Simulation summary

Compound; Symmetry; Case; Theory; Remark; Result
low-cristobalite SiO2 (101) facet terminated by single silanols at 4.9/nm²; -; "N atom (in C16H36MgN4; bonded to H and 2 C; donating an H bond to O; one of 2 alike) of reacted bis(N,N'-diisopropylacetamidinato)magnesium (turned into C16H36MgN4 (with H2 from the slab, on O)), coverage = 0.61/nm2"; r²SCAN ΔSCF on r²SCAN+rVV10 geometries; "not checked against measurements; other products may be lower"; "core-level N 1s binding-energy shift (relative to N bonded to 2 C and Mg in gaseous Mg(iPr-amd)2) 2.31 eV; initial-state part of the N 1s shift (relative to N bonded to 2 C and Mg in gaseous Mg(iPr-amd)2) 2.66 eV; final-state (screening) part of the N 1s shift (relative to N bonded to 2 C and Mg in gaseous Mg(iPr-amd)2) -0.35 eV"
amorphous Ga-Zn oxide (Ga:Zn = 1:1); -; "H atom (neighbours Ga at 1.57 Å (which has 3 O), Ga at 2.02 Å (4 O); nearest O at 2.21 and 2.50 Å) at an O vacancy holding one H (charge -1; as H on metal; the missing O was bonded to 3 Ga; nearest metals Ga at 1.8 Å, Ga at 1.9 Å, Ga at 2.3 Å, Zn at 3.1 Å and Zn at 3.2 Å)"; r2SCAN meta-GGA; "such values missed their lab check, which had only other elements; a learned potential made the glass; metals trap two of the electrons, and in HSE06 such forms are almost never as stable as charge +1"; "²H quadrupole coupling constant C_Q 0.090 MHz; EFG tensor asymmetry 0.12"
zincblende SiGe; -; H diffusing interstitially, an ordered alloy, path: the lowest for long-range travel, charge +1; r2SCAN meta-GGA; not checked against measurements; "activation barrier for hopping 0.63 eV; activation volume for migration (positive when the barrier increases with pressure) -5.5 Å³; strain derivative of the migration barrier for biaxial strain in the (001) plane (tensile positive), minimum over orientations 29 meV/%; dE_m/dε for in-plane biaxial strain, (001) plane (ε > 0 in tension, max. over orientations) 42 meV/%; min. dE_m/dε over orientations (uniaxial stress ∥ [110], tensile ε > 0) 3 meV/%; largest (most positive) strain coefficient of the migration energy among orientations, under uniaxial tension along [110] 26 meV/%"
single Cu adatom on Ru(0001) with Sn in a quarter of its top layer; -; -; DFT (PBEsol); the added element's arrangement is assumed; "nearest Ru neighbor distance at the minimum-energy binding site 2.51 Å; had at the global-minimum site (zero at the clean surface's outermost atom) 1.42 Å; Bader charge at the preferred adsorption site 0.02 e; magnitude of the adatom's Hirshfeld magnetic moment (spin only) at the lowest-energy site 0.00 μ_B"
gas-phase EI fragmentation pathway TeOF3 + e⁻ → TeOF2 + F⁺ + 2e⁻; -; -; B2GP-PLYP-D3(BJ)//ωB97X-D3(BJ); not checked against measurements; thermodynamic threshold (T = 0 K) 19.08 eV
4H-carborundum; P6_3mc, No. 186; interstitial Na atom, 4H polytype, +1 charge state, free-carrier scattering neglected, directionally averaged; r²SCAN + T-matrix and Boltzmann transport; "this method missed its lab check on dopants that give free carriers; the defect's scattering is probably a little low"; "κL at room temperature with 1 × 10¹⁷ defects/cm³ 428 W m⁻¹ K⁻¹; κ_lat(300 K) at a defect concentration of 1×10¹⁸ cm⁻³ 425 W m⁻¹ K⁻¹; lattice thermal conductivity at room temperature for a defect concentration of 1 × 10¹⁹ cm⁻³ 399 W m⁻¹ K⁻¹; kph (300 K, defect conc. 1e20 cm⁻³) 293 W m⁻¹ K⁻¹; lattice part of the thermal conductivity at room temperature with 1 × 10²¹ defects per cm³ 146 W m⁻¹ K⁻¹"
2H-aluminium nitride; -; N-site Si, [defect] = 1×10²⁰ cm⁻³, q = -1, ignoring scattering from mobile carriers; HSE06 (partly with r²SCAN force constants) + T-matrix and Boltzmann transport; "the same calculation in r2SCAN missed its lab check on dopants that give free carriers; the defect's scattering is probably a little low; the change in the bonds probably reaches beyond the atoms calculated"; "average inverse phonon lifetime due to defects at 2 THz 1.1 ns⁻¹; average inverse phonon lifetime due to defects at 3 THz 8.7 ns⁻¹; average inverse phonon lifetime due to defects at 4 THz 65 ns⁻¹; average inverse phonon lifetime due to defects at 6 THz 170 ns⁻¹; average inverse phonon lifetime due to defects at 8 THz 150 ns⁻¹; average inverse phonon lifetime due to defects at 12 THz 130 ns⁻¹"
amorphous In-Ga-Zn oxide (In:Ga:Zn = 3:1:2); -; O atom (bonded to 2 In and 1 Ga at 1.86 to 2.15 Å), defect-free, quenched sample 5; LAK on r²SCAN geometries; "such values missed their lab check; a learned potential made the glass"; oxygen-17 quadrupolar coupling C_Q 5.22 MHz
one extra H2O molecule (intact or dissociated into two OH groups) in amorphous In-Ga-Zn-O (In:Ga:Zn = 5:1:3); -; at a site beside a void where it rests at charge 0 as two hydroxyls, with O bonded to In at 2.11 Å, Zn at 2.12 Å, In at 2.28 Å, and O bonded to Zn at 2.13 Å, In at 2.28 Å, Zn at 2.37 Å, Zn at 2.50 Å, Fermi level at the conduction band minimum, against water vapour; DD-PBE0; "a learned potential made the glass; not checked against measurements, and a related check on crystals missed; without dispersion; one site in one model"; defect formation energy, q = 0 -1.42 eV
interstitial K in organosilicate glass (SiCOH) with a CH3/Si ratio of 2/3; -; q = +1, cell-to-cell mean; r2SCAN meta-GGA; the glass is a bond-switching model; "Q_Bader(K) at the saddle point of the migration path 0.91 e; total magnetic moment at the transition state of migration 0 μ_B; shortest interatomic distance to K at the migration transition state 2.55 Å; glass strain energy at the top of the migration barrier 0.40 eV"
protonation of adsorbed acac by NH3* to form Hacac* and NH2* on Rh(211); -; Hacac: acetylacetone (enol), acac: acetylacetonate; rev-vdW-DF2; not checked against measurements; reaction energy E_rxn, non-interacting separate adsorbates -0.10 eV
doubly H-occupied O vacancy in a-InGaZnO4 (quench rate 3×10¹² K/s); -; 8 electron-trapping sites sampled, Fermi level at the CBM; DD-PBE0; "a learned potential made the glass; not checked against measurements"; "fraction of sites with stable charge state +2 88 %; fraction of sites with stable charge state 0 12 %"